Cl5 Cs2 O1 W1 (#107) was studied in r2SCAN+U+rVV10, where its largest on-site spin moment (sphere-integrated) equals 0.33 μ_B.